When SiGe7 [No. 115] is calculated with PET-OMat-S (machine-learned potential), the average volume per atom is 23 Å³/atom.

We ran BLYP on Al4Zr3C6 [No. 166] and found that its density of states within about 0.4 eV of the Fermi energy is 0.166 states/eV per atom.

We ran DFT (PBEsol) on Cd2SeTe [No. 160] (in the Hg2SeTe lattice) and found that its G_H is 14.63 GPa, its isotropic Young's modulus in the Voigt–Reuss–Hill (VRH) scheme is 39.32 GPa, its elastic stiffness coefficient c11 is 65.40 GPa, its elastic stiffness coefficient c12 is 31.96 GPa, its elastic stiffness coefficient c13 is 28.03 GPa and its elastic stiffness coefficient c33 is 69.86 GPa.

We ran TM on Ba2Sr2Se3Te [No. 139] (under an applied pressure of 6 GPa) and found that its electron effective mass is 0.35 m0.

We ran DFT (PBEsol) on CsKTeSe [No. 156] (remark: doubtful) and found that its hole eff. mass (directional harmonic avg.) is 1.526 m0.

We ran vdW-DF-C09 on Sc6PBi5 [No. 12] and found that its density of states within about 0.4 eV of the Fermi energy is 0.275 states/eV per atom.

We ran LAK on SnBrI [No. 62] (+1.5% biaxial strain parallel to (001)) and found that its hole eff. mass (directional harmonic avg.) is 0.618 m0.

We ran r2SCAN meta-GGA on BaAu3Cu2 [No. 191] and found that its density of states within about 0.2 eV of the Fermi energy is 0.463 states/eV per atom, its G_H is 22.30 GPa, its isotropic Young's modulus in the Voigt–Reuss–Hill (VRH) scheme is 61.78 GPa, its elastic stiffness coefficient c11 is 101.0 GPa, its elastic stiffness coefficient c12 is 73.51 GPa and its elastic stiffness coefficient c13 is 82.25 GPa.